DFT results

Q: What does BEEF-vdW give for AgCuTlInTe₄ [I4̄]?
A: The formation energy per atom is -0.19 eV/atom.

Q: What does DFT-PBEsol give for PdRh3 [P4/mmm]?
A: The formation energy per atom is 0.04 eV/atom.

Q: What does DFT-r2SCAN give for CsK₂Nb₃O₉ [P3m1]?
A: The formation energy per atom is -2.73 eV/atom.

Q: What does DFT-PBEsol give for CsLiHgSe2 [I-4m2]?
A: The formation energy per atom is -0.93 eV/atom.

Task: estimate the DFT (LDA) result for Ca6MgCd3Al2 [I4mm] (remark: doubtful: it includes the strain energy of another functional's geometry).
Answer: formation energy per atom -0.29 eV/atom

Q: What does DFT-PBEsol give for Ta4CuNiAl4 [Amm2]?
A: The formation energy per atom is -0.25 eV/atom.

Q: What does DFT-r2SCAN give for KZnP [P4/nmm]?
A: The formation energy per atom is -0.53 eV/atom.

Task: estimate the DFT-PBEsol result for SrCaCu2As2 [P-3m1].
Answer: formation energy per atom -0.82 eV/atom

Q: What does BLYP give for TiTaIn2 [P4/mmm] (remark: doubtful: it includes the strain energy of another functional's geometry)?
A: The formation energy per atom is 0.16 eV/atom.

Q: What does vdW-DF2 give for NaCaScF₆ [P3]?
A: The formation energy per atom is -4.08 eV/atom.

Q: What does DFT-HSE06 give for InAl2 [R-3m]?
A: The formation energy per atom is 0.27 eV/atom.

Q: What does DFT-HSE06 give for Ti₄MoS₅Se₅ [P3m1] (remark: doubtful: it includes the strain energy of another functional's geometry)?
A: The formation energy per atom is -1.18 eV/atom.

Task: estimate the rMS-RPBEl result for In₃Al₄P₄Bi₃ [R3m] (remark: doubtful: it includes the strain energy of another functional's geometry).
Answer: formation energy per atom -0.17 eV/atom

Q: What does DFT-r2SCAN give for YAlWO₆ [P312]?
A: The formation energy per atom is -3.08 eV/atom.

Task: estimate the DFT-HSE06 result for Li5CdCu4 [Cmmm].
Answer: formation energy per atom -0.06 eV/atom

Task: estimate the DFT-PBEsol result for Hf₄InPtN₂ [P6̄m2].
Answer: formation energy per atom -1.22 eV/atom